{"formula": "cubic CdTe", "case": "Cd-site Re (ReCd)", "xc": "r²SCAN+rVV10", "remark": "the spin is unsure", "unpaired-spin count for q = +1": 0.0, "unpaired-spin count for q = 0": 1}
{"formula": "cluster of 2 platinum atoms on the otherwise adsorbate-free (110) face of rutile TiO2", "case": "minimum-energy configuration found, non-reacted with the surface", "xc": "r²SCAN+rVV10", "remark": "this method missed its lab check; depends on the slab's thickness", "energy per atom to break the cluster up completely into isolated adatoms on the surface [eV]": 0.86, "E_(N−1) + E1 − EN (adsorbed clusters and isolated adatom) [eV]": 1.73, "formation energy per atom with respect to bulk metal [eV]": 2.67, "energy released per atom on forming the adsorbed cluster from free gas-phase atoms (positive if exothermic) [eV]": 3.44}
{"formula": "amorphous In-Zn oxide (In:Zn = 1:3)", "case": "O atom (bonded to 1 In and 3 Zn; 2.96 Å from the defect) at an O vacancy with one H 3.5 Å away (charge -1; as H on metal; the missing O was bonded to 1 In and 3 Zn; the metals nearest to the vacant site are Zn at 1.5 Å, Zn at 2.0 Å, Zn at 2.1 Å, In at 2.1 Å and In at 3.5 Å)", "xc": "LAK on r²SCAN geometries", "remark": "such values missed their lab check; a learned potential made the glass; it may ionize in a larger cell; metals trap two of the electrons, and in HSE06 such forms are almost never as stable as charge +1", "electric quadrupole coupling constant C_Q of the O-17 nucleus [MHz]": -2.51}
{"formula": "the reaction TaBr5* → TaBr4* + Br* on Al-terminated Al3Ta(110) precovered with 17.2 H per nm²", "case": "1.4 nm² cell", "xc": "rev-vdW-DF2", "remark": "the saddle has no imaginary mode on a rigid slab; the surface itself rearranges; the layer rearranges into a higher form than its reference, and a lower one may exist; the search may have missed a lower arrangement of the layer; may include a further rebuilding of the surface; the saddle is mainly another motion than the bond's breaking", "transition-state Ta–Br bond length for the bond being broken [angstrom]": 2.83, "transition-state net Bader charge of the adsorbate [e]": -0.38, "zero-point vibrational energy correction to the forward reaction barrier [eV]": 0.00}
{"formula": "3C-SiC:Zn (F-43m, [Zn] = 1.5×10²¹ cm⁻³, 3.12% of C sites)", "case": "periodic dopants in charge state q = 0, undoped lattice parameters from r2SCAN, w/o SOC", "xc": "HSE06 on r²SCAN geometries", "remark": "not checked against measurements", "normalized valence-band group velocity (to the undoped band), corrected for dopant-superlattice folding, at the one-hole-per-dopant level": 0.92, "spectral weight kept by the valence band after unfolding, at the nominal EF for one hole per dopant [%]": 72, "Zn share of the valence band at the Fermi level for one hole per dopant [%]": 0.8, "share of the band on the replaced atom before doping, valence band, at the level that one hole per dopant would reach [%]": 2.3}
{"formula": "SnF4 bulk", "sg": "I4/mmm", "case": "etch reaction SnF4(s) + 2 CH3SH(g) → SnF2(SCH3)2(g) + 2 HF(g)", "xc": "r²SCAN+rVV10", "energy change of the overall reaction per etched atom [eV]": 1.60}
{"formula": "near-interface V_O plus F for Al2O3 on As-terminated In0.5Ga0.5As(001)", "case": "5.2 Å from the upper As-terminated (001) face of In0.5Ga0.5As, interface 1, into amorphous Al2O3", "xc": "hybrid DFT (HSE06)", "remark": "one site in one model", "total spin magnetic moment (q = +1) [μB]": 0.00, "shortest bond distance from the F atom, to a neighbouring Al, charge state +1 [angstrom]": 1.804, "IAO-based partial atomic charge on F at total charge +1 [e]": -0.51}
{"formula": "ZnO", "sg": "P63mc", "case": "Na on Zn's site at the threading screw (c-type) dislocation, Burgers vector [0001], line along [0001], lowest core structure found, one defect per 10.4 Å of line", "xc": "DFT (r2SCAN)", "nearest-neighbor distance of Na in bulk, q = -1 [angstrom]": 2.19, "Löwdin partial charge of Na in the bulk for the -1 charge state [e]": 0.68}
{"formula": "Rh", "sg": "Fm-3m", "case": "free-standing 1.67 nm diameter [110] nanowire, 43 atoms per repeat, 300 K, current along the wire", "xc": "PBEsol on rescaled r²SCAN geometries", "remark": "not checked against measurements; functionals differ widely on its moments", "ballistic conductance at E − EF = -0.2 eV [G₀]": 46.6, "ballistic conductance at E − EF = -0.1 eV [G₀]": 44.8, "ballistic conductance at E − EF = +0.1 eV [G₀]": 43.9, "ballistic conductance at E − EF = +0.2 eV [G₀]": 44.9}
{"formula": "hexagonal BN", "case": "complex formed by a N antisite on the B site and B-site Al (NB–AlB), at the measured lattice, charge +2, C1 symmetry, atom: the defect's N, with 3 N as neighbours", "xc": "DFT (r2SCAN)", "highest single-atom vibrational wavenumber with all other atoms frozen [cm-1]": 1164, "second-highest vibrational wavenumber from the single-atom partial Hessian (all other atoms frozen) [cm-1]": 1059, "single-atom vibrational frequency in the softest direction with all other atoms frozen [cm-1]": 612}
{"formula": "the reaction HCOOH* → COOH* + H* on Ir(111) precovered with 1.9 hfac per nm²", "case": "1.61 nm² cell, hfac: hexafluoroacetylacetonate", "xc": "r²SCAN+rVV10//rev-vdW-DF2", "remark": "the same calculation in rev-vdW-DF2 missed its lab check on clean surfaces' barriers", "transition-state energy relative to the adsorbed reactant [eV]": 0.65, "Ea of the reverse step, with the products adsorbed apart as the reference [eV]": 1.42}
{"formula": "the reaction Al(C2H5)3* → Al(C2H5)2* + C2H5* on Al-terminated RuAl(100) precovered with 7.4 CO per nm²", "case": "1.07 nm² cell", "xc": "rev-vdW-DF2", "remark": "this method missed its lab check on clean surfaces' barriers; the layer rearranges into a lower form than its reference; the barrier may be too high, as the path starts above the reactants' lowest state; the surface itself rearranges; the layer rearranges into a higher form than its reference, and a lower one may exist; an earlier saddle may be higher", "transition-state energy relative to the adsorbed reactant [eV]": 0.64}
{"formula": "MgZn7Se8", "sg": "F-43m", "case": "Ru interstitial defect (Ru_i), ordered phase of the alloy", "xc": "hybrid DFT (HSE06)", "remark": "a lower state may be missing; less sure for a partly filled d or f shell; the host's gap may be too narrow; this method missed its lab check", "(2+/1+) double donor level above the valence band [eV]": 0.96, "(2+/1+) double donor level below the conduction band [eV]": 1.53, "(1+/0) donor level above the valence band [eV]": 1.72, "(1+/0) donor level below the conduction band [eV]": 0.78}
{"formula": "MgZnSe2", "sg": "P-4m2", "case": "K interstitial defect (K_i), ordered phase of the alloy", "xc": "DD-RSH-CAM", "d_min(K–Mg), q = +1 [angstrom]": 2.79, "d_min(K–Se), q = 0 [angstrom]": 2.87}
{"formula": "3C-SiC", "sg": "F-43m", "case": "Cl on C's site, charge +2, 1 unpaired electron, no free-carrier scattering", "xc": "r²SCAN + T-matrix and Boltzmann transport", "remark": "this method missed its lab check on dopants that give free carriers; the defect's scattering is probably a little low; leaves out scattering by the defect's spin or reorientation; may not be converged in the phonon mesh", "lattice thermal conductivity (LTC) with 1 × 10^17 defects/cm^3 at T = 300 K [W/mK]": 503, "phononic thermal conductivity at 300 K with 1 × 10¹⁸ defects per cubic centimeter [W/mK]": 489, "phononic thermal conductivity at 300 K with 1 × 10¹⁹ defects per cubic centimetre [W/mK]": 406, "phonon thermal conductivity at 300 K and a defect density of 1 × 10²⁰ cm⁻³ [W/mK]": 242, "phonon thermal conductivity at 300 K and a defect density of 1 × 10²¹ cm⁻³ [W/mK]": 114}
{"formula": "polar Pca2₁ phase of HfO2 with 6.25 cat.% Ca and compensating vacancies on 3.12% of O sites", "case": "(111) film, biaxial strain ε = -2%, one Hf30Ca2O62 quasirandom cell, lowest-lying unconstrained +P to −P path found, 32 f.u.", "xc": "DFT-PBEsol", "remark": "not checked against measurements", "polarization reversal barrier [meV per formula unit]": 24.1}